formula, symmetry, case, method, remark, result
ThNiIn, P31m, "magnesium atom occupying an indium lattice site (MgIn), 1-in-9 replacement", r2SCAN, -, density of states N(E) averaged over approximately EF ± 0.4 eV 0.611 states/eV per atom
WVS2Se2, P3m1, "neutral S-on-V antisite, 24-atom cell", r2SCAN+rVV10, -, density of states N(E) averaged over approximately EF ± 0.4 eV 0.248 states/eV per atom; spin polarization near EF 14.42 %; net μ_spin per cell 1.002 Bohr magnetons; maximum atom-resolved spin moment 0.516 Bohr magnetons
TaMoS2Te2, P-6m2, "neutral interstitial oxygen (O(i)), supercell of 24 atoms", PBE, doubtful, density of states N(E) averaged over approximately EF ± 0.4 eV 0.306 states/eV per atom
cubic LuCu5, -, "neutral missing copper atom (VCu) (16-fold site), supercell of 24 atoms", r2SCAN+SOC, -, density of states N(E) averaged over approximately EF ± 0.4 eV 0.437 states/eV per atom
Hf5Al2C3, R-3m, "sulfur atom occupying a carbon lattice site (SC) (site 2 of 2), 1-in-9 replacement", PBE, -, density of states N(E) averaged over approximately EF ± 0.4 eV 0.319 states/eV per atom
ordered SnS1.25Te0.75, Cm, "aluminum atom occupying a tin lattice site (AlSn) (site 4 of 4), 12.5% Al doping", LDA, -, density of states N(E) averaged over approximately EF ± 0.4 eV 0.301 states/eV per atom
TiSi, Cmmm, "indium atom occupying a silicon lattice site (InSi), biaxial ε∥ = +0.8% on (010), doping level 1/16", PBEsol, -, density of states N(E) averaged over approximately EF ± 0.4 eV 0.615 states/eV per atom
LiYGa4, P-6m2, "hafnium atom occupying an yttrium lattice site (HfY), 25% Hf doping", rev-vdW-DF2, doubtful, density of states N(E) averaged over approximately EF ± 0.4 eV 0.223 states/eV per atom
HfNbO4, Pmmn, -, LDA, doubtful, density of states N(E) averaged over approximately EF ± 0.4 eV 0.510 states/eV per atom
RhCo2Ni, Pmm2, "Ru substituting for Co (next to 6 Co, 2 Ni and 4 Rh), 6.25% Ru", PBE, -, density of states N(E) averaged over approximately EF ± 0.4 eV 1.180 states/eV per atom; spin polarization near EF -34.54 %; net μ_spin per cell 37.82 Bohr magnetons; maximum atom-resolved spin moment 1.909 Bohr magnetons
Hf5Nb3C8, P4/mmm, -, revPBE, -, density of states N(E) averaged over approximately EF ± 0.4 eV 0.239 states/eV per atom
ScNi2Si2, I4/mmm, "cobalt atom occupying a nickel lattice site (CoNi), 25% Co doping", r2SCAN, -, density of states N(E) averaged over approximately EF ± 0.4 eV 0.519 states/eV per atom; spin polarization near EF -0.73 %; net μ_spin per cell 1.595 Bohr magnetons; maximum atom-resolved spin moment 1.004 Bohr magnetons
ordered Ga0.4Al0.6, Immm, -, MS2, -, density of states N(E) averaged over approximately EF ± 0.4 eV 0.393 states/eV per atom
Hf2Ti2CN3, R-3m, "neutral missing nitrogen atom (VN) (next to 6 Ti), supercell of 32 atoms", PBE, -, density of states N(E) averaged over approximately EF ± 0.4 eV 0.348 states/eV per atom
RuCo5Al6, P4/mmm, -, PBE, -, density of states N(E) averaged over approximately EF ± 0.4 eV 0.419 states/eV per atom
ordered Zr0.25Ti0.75N, Pm-3m, "molybdenum atom occupying a zirconium lattice site (MoZr), 1-in-4 replacement", vdW-DF-cx, -, density of states N(E) averaged over approximately EF ± 0.4 eV 0.439 states/eV per atom
ordered Na0.5Li0.5Sr3IrO6, R32, -, SCAN, -, density of states N(E) averaged over approximately EF ± 0.4 eV 0.584 states/eV per atom; maximum atom-resolved spin moment 0.000 Bohr magnetons
W2CoPtP2, Pmn21, -, PBE, -, density of states N(E) averaged over approximately EF ± 0.4 eV 0.612 states/eV per atom
Si2CGe, R3m, "neutral missing carbon atom (VC), supercell of 28 atoms", PBEsol, -, density of states N(E) averaged over approximately EF ± 0.4 eV 0.174 states/eV per atom
Pd, Fm-3m, "Ag substituting for Pd, 12.5% Ag", PBEsol, doubtful, density of states N(E) averaged over approximately EF ± 0.4 eV 1.308 states/eV per atom
MgGa3, P63/mmc, "neutral missing magnesium atom (VMg), supercell of 24 atoms", SCAN, doubtful, density of states N(E) averaged over approximately EF ± 0.4 eV 0.393 states/eV per atom
SnHfGe2, R3m, -, r2SCAN, "doubtful: the average over energy may be far from the value at the Fermi level itself, and can even change the other way", density of states N(E) averaged over approximately EF ± 0.4 eV 0.152 states/eV per atom
Sr2HfRuO6, C2/m, "N substituting for O (5-fold site), 16.7% N", PBEsol, -, density of states N(E) averaged over approximately EF ± 0.4 eV 0.420 states/eV per atom; spin polarization near EF 11.09 %; net μ_spin per cell 1.407 Bohr magnetons; maximum atom-resolved spin moment 0.777 Bohr magnetons
Hf3TaNb2N6, P3m1, "neutral missing niobium atom (VNb) (site 2 of 2), supercell of 48 atoms", LDA, -, density of states N(E) averaged over approximately EF ± 0.4 eV 0.332 states/eV per atom
MoCr3B4, Amm2, "neutral missing chromium atom (VCr) (site 2 of 2), supercell of 24 atoms", LDA, -, density of states N(E) averaged over approximately EF ± 0.4 eV 0.556 states/eV per atom
ReRuB4, P-6m2, "neutral missing ruthenium atom (VRu), supercell of 24 atoms", r2SCAN, -, density of states N(E) averaged over approximately EF ± 0.4 eV 0.254 states/eV per atom
NbMoS4, P-6m2, "neutral missing niobium atom (VNb), supercell of 24 atoms", GFN1-xTB (tight binding), -, density of states N(E) averaged over approximately EF ± 0.4 eV 0.483 states/eV per atom
TiZrCN, R3m, "hafnium atom occupying a zirconium lattice site (HfZr), 1-in-7 replacement", r2SCAN+rVV10, -, density of states N(E) averaged over approximately EF ± 0.4 eV 0.286 states/eV per atom
Zr3C2N, P-31m, "sulfur atom occupying a carbon lattice site (SC) (site 1 of 3), 1-in-12 replacement", vdW-DF-C09, -, density of states N(E) averaged over approximately EF ± 0.4 eV 0.344 states/eV per atom
TiH, Fm-3m, -, rev-vdW-DF2, -, density of states N(E) averaged over approximately EF ± 0.4 eV 0.855 states/eV per atom
Hf2TiC3, P-3m1, -, r2SCAN, -, density of states N(E) averaged over approximately EF ± 0.4 eV 0.127 states/eV per atom
MoReS4, -, "neutral missing rhenium atom (VRe) in a sheet, supercell of 36 atoms", r2SCAN, -, density of states N(E) averaged over approximately EF ± 0.4 eV 0.151 states/eV per atom